Computed values

crystal  symmetry  functional  result  measured
monoclinic AlMgLiO₃  C2/m  DFT-r2SCAN  ρ 3.50 g cm⁻³; E_compound − E_competing phases 14 meV atom⁻¹; cohesive energy (E_coh) 5.52 eV/atom  -
orthorhombic CuBiS₂  Pnma  DFT-r2SCAN  ρ 6.35 g cm⁻³; E_compound − E_competing phases -10 meV atom⁻¹; cohesive energy (E_coh) 3.38 eV/atom  density 6.38 g/cm³ (emplectite, 298 K)
tetragonal LuSF  P4/nmm  DFT-r2SCAN  ρ 8.17 g cm⁻³; E_compound − E_competing phases 23 meV atom⁻¹; cohesive energy (E_coh) 5.94 eV/atom  LuSF (hexagonal β, P63/mmc): density 6.73 g/cm³ (X-ray density)
ZrGeTe  I4/mmm  r²SCAN+rVV10  ρ 7.45 g cm⁻³; E_compound − E_competing phases 34 meV atom⁻¹; cohesive energy (E_coh) 5.07 eV/atom; total DOS at the Fermi energy 0.25 per eV per atom  ZrGeTe (tetragonal, P4/nmm): density 7.66 g/cm³ (X-ray density)
rhombohedral Hf₂HgCS₂  R3̄m  r²SCAN+rVV10  ρ 8.98 g cm⁻³; E_compound − E_competing phases 103 meV atom⁻¹; cohesive energy (E_coh) 5.84 eV/atom; total DOS at the Fermi energy 0.20 per eV per atom  -
orthorhombic rubidium germanium bromide  Pna2₁  r²SCAN+rVV10  ρ 3.90 g cm⁻³; E_compound − E_competing phases -5 meV atom⁻¹; cohesive energy (E_coh) 3.05 eV/atom  -
rhombohedral MnNiCa₂O₆  R3  r²SCAN+U  ρ 4.24 g cm⁻³; E_compound − E_competing phases 87 meV atom⁻¹  -
rhombohedral AlIr₃La₂  R3̄m  DFT-PBE  ρ 12.56 g cm⁻³; cohesive energy (E_coh) 6.44 eV/atom; total DOS at the Fermi energy 0.40 per eV per atom  -